Simulation summary

CuAlS$_2$ (copper aluminium disulphide) (space group No. 26)
functional: r2SCAN
magnetic moment: 0.00 μB per atom

NaPb2LaSnSe5 (space group Cm)
functional: r2SCAN
magnetic moment: 0.00 μB per atom

Cs3CdGaO4 (space group P2_12_12_1, No. 19)
functional: r2SCAN
magnetic moment: 0.00 μB per atom

chalcopyrite CuBSe$_2$ (space group No. 122)
functional: r2SCAN
magnetic moment: 0.00 μB per atom

BaNiO2 (space group Cmcm)
functional: r²SCAN+U+rVV10
magnetic moment: 0.00 μB per atom

SrMg$_3$SnN$_4$ (space group No. 84)
functional: r²SCANh
magnetic moment: 0.00 μB per atom

pyrite-type plumbic oxide
functional: r2SCAN
magnetic moment: 0.00 μB per atom

Sc$_3$ZrTc$_8$ (space group No. 156)
functional: r2SCAN
magnetic moment: 0.00 μB per atom

FeGa$_2$Al (space group No. 136)
functional: r2SCAN
magnetic moment: 0.00 μB per atom

Li2BiSbS4 (space group P2/m)
functional: r²SCAN+rVV10
magnetic moment: 0.00 μB per atom

SrGe$_8$O$_2$ (space group No. 164)
functional: HSE06
magnetic moment: 0.00 μB per atom

Cd$_2$SiO$_4$ (cadmium orthosilicate) (space group No. 70)
functional: r2SCAN
magnetic moment: 0.00 μB per atom

Ag6GeO4(SeO4) (space group I41/amd)
functional: r²SCAN+rVV10
magnetic moment: 0.00 μB per atom

Ge$_9$Si (space group No. 119)
functional: r2SCAN
magnetic moment: 0.00 μB per atom

Cu$_2$MgSiSeS$_3$ (space group No. 8)
functional: HSE06
magnetic moment: 0.00 μB per atom

YRh$_2$Si$_2$ (space group No. 139)
functional: r2SCAN
magnetic moment: 0.00 μB per atom

CaTaN$_2$ (space group No. 166)
functional: PBEsol
magnetic moment: 0.00 μB per atom

RbLiScIn$_3$Te$_6$ (space group No. 160)
functional: r2SCAN
magnetic moment: 0.00 μB per atom

KSi3As3 (space group Cmc21)
functional: r²SCAN+rVV10
magnetic moment: 0.00 μB per atom

Re2GaAlSi2 (space group P4mm, tetragonal)
functional: HSEsol
magnetic moment: 0.00 μB per atom

Hf3CuSi3As3 (space group P4/nmm)
functional: r2SCAN
magnetic moment: 0.00 μB per atom

Li3MgHf12N16 (space group C2/m)
functional: r2SCAN
magnetic moment: 0.00 μB per atom

Pd$_3$Te$_4$ (space group No. 227)
functional: r2SCAN
magnetic moment: 0.00 μB per atom

Ga$_3$SbP$_2$ (space group No. 44)
functional: HSE06
magnetic moment: 0.00 μB per atom

As$_2$TeO$_8$ (space group No. 12)
functional: vdW-DF3-opt2
magnetic moment: 0.00 μB per atom

Al$_2$TeSe$_4$ (space group No. 87)
functional: HSE06+D3
magnetic moment: 0.00 μB per atom

Ti$_3$N$_3$F (space group No. 123)
functional: r2SCAN
magnetic moment: 0.00 μB per atom

OsIrGeP3 (space group Pm)
functional: HSE06
magnetic moment: 0.00 μB per atom

V4Be2C5 (space group P-3m1)
functional: r2SCAN
magnetic moment: 0.00 μB per atom

CoSO4 (space group Cmcm)
functional: r²SCAN+U
magnetic moment: 0.00 μB per atom

PaZr5N6 (space group C2/m)
functional: r2SCAN
magnetic moment: 0.00 μB per atom

LiFeP (space group No. 129)
functional: PBEsol
magnetic moment: 0.00 μB per atom